Calculated properties

Within DFT-r2SCAN, ThHf2Fe9 (P63/mmc) is found to have a density of 10.21 g/cm^3, a ΔE vs. competing phases of 5 meV per atom, a cohesive energy per atom of 5.18 eV per atom and a DOS at E$_{F}$ of 0.59 per eV per atom.

Ca$_{2}$SnSiTe$_{6}$ (I$\bar{4}$2m, #121) was studied in DFT-r2SCAN, where its density equals 4.75 g/cm^3, its ΔE vs. competing phases equals 149 meV per atom, its cohesive energy per atom equals 3.29 eV per atom and its DOS at E$_{F}$ equals 0.02 per eV per atom.

Within DFT-r2SCAN, ZrMnB$_{4}$ (Pbam, #55) is found to have a density of 5.86 g/cm^3, a ΔE vs. competing phases of -1 meV per atom, a cohesive energy per atom of 6.32 eV per atom and a DOS at E$_{F}$ of 0.25 per eV per atom.

MgSn5N4 (P3m1) was studied in r2SCAN+rVV10, where its density equals 6.08 g/cm^3, its ΔE vs. competing phases equals 63 meV per atom, its cohesive energy per atom equals 4.00 eV per atom and its DOS at E$_{F}$ equals 0.18 per eV per atom.

Within DFT-r2SCAN, magnesium heptaboride (MgB$_{7}$) (Imma, #74) is found to have a density of 2.64 g/cm^3, a ΔE vs. competing phases of -30 meV per atom and a cohesive energy per atom of 5.79 eV per atom. In the lab, MgB7 (Imma) shows a density of 2.59 g/cm³ (MgAlB14 type, powder).

Ge3WN4 (P-1) was studied in DFT-r2SCAN, where its density equals 7.16 g/cm^3, its ΔE vs. competing phases equals 20 meV per atom, its cohesive energy per atom equals 5.09 eV per atom and its DOS at E$_{F}$ equals 0.04 per eV per atom.

SrCr$_{2}$Te$_{4}$ (Imma, #74) was studied in r2SCAN+rVV10, where its density equals 5.63 g/cm^3, its ΔE vs. competing phases equals 112 meV per atom and its cohesive energy per atom equals 3.57 eV per atom.

Within r2SCAN+rVV10, YAuTeS (P3m1) is found to have a density of 6.93 g/cm^3, a ΔE vs. competing phases of 224 meV per atom and a cohesive energy per atom of 4.59 eV per atom.

Co$_{2}$Pd$_{4}$P (P4/mmm, #123) was studied in DFT-r2SCAN, where its density equals 9.63 g/cm^3, its ΔE vs. competing phases equals 99 meV per atom, its cohesive energy per atom equals 4.38 eV per atom and its DOS at E$_{F}$ equals 0.39 per eV per atom.

Sr$_{2}$WO$_{4}$S (P$\bar{1}$, #2) was studied in DFT-r2SCAN, where its density equals 5.15 g/cm^3 and its cohesive energy per atom equals 5.94 eV per atom.

HfSi6 (Cmcm) was studied in DFT-r2SCAN, where its density equals 4.40 g/cm^3, its ΔE vs. competing phases equals 64 meV per atom, its cohesive energy per atom equals 5.09 eV per atom and its DOS at E$_{F}$ equals 0.12 per eV per atom.

Cr$_{2}$IrSe$_{5}$ (P2$_{1}$/m, #11) was studied in r2SCAN+rVV10, where its density equals 7.19 g/cm^3, its ΔE vs. competing phases equals 43 meV per atom, its cohesive energy per atom equals 4.21 eV per atom and its DOS at E$_{F}$ equals 0.19 per eV per atom.